DFT results

## CuFe4Ti in F-43m
r²SCAN + spin-orbit coupling results
spin magnetisation: 1.28 T

## Cs2SnW3O12 in C2
DFT (r2SCAN) results
calculated smallest direct band-gap energy Eg,dir: 3.43 eV
calculated Eg^SOC: 3.32 eV

## Cu2NiAl in P4/mmm
DFT (r2SCAN) results
ρλ figure of merit along the worst transport axis: 8.73 ×10⁻¹⁶ Ω m²

## Eu3O16P4Y in Cm
DFT (r2SCAN) results
single-crystal elastic constant C11: 251 GPa
single-crystal elastic constant C12: 51.0 GPa
single-crystal elastic constant C13: 126 GPa
single-crystal elastic constant C22: 243 GPa
single-crystal elastic constant C23: 59.7 GPa
single-crystal elastic constant C33: 264 GPa

## Br3CdFTl2 in Immm
r²SCAN+rVV10 results
shortest Cd–F bond length: 2.16 Å
shortest Cd–Br bond length: 2.71 Å
shortest Tl–Br bond length: 3.26 Å

## In3RbS5 in P2/m
hybrid DFT (HSE06) results
calculated energy gap: 2.11 eV

## LiAg2VS4 in I-42m
DFT (r2SCAN) results
shortest V–S bond length: 2.16 Å
shortest Li–S bond length: 2.50 Å
shortest Ag–S bond length: 2.52 Å

## La5Sb3 in P6_3/mcm
r²SCAN+rVV10 results
principal component of the electric field gradient at the antimony site: 5.36 ×10²¹ V/m²
electric field gradient asymmetry η at the antimony nucleus: 0.73
magnitude of e²qQ/h at the Sb site: 70.4 MHz
maximum antimony nuclear quadrupole resonance (NQR) frequency: 19.5 MHz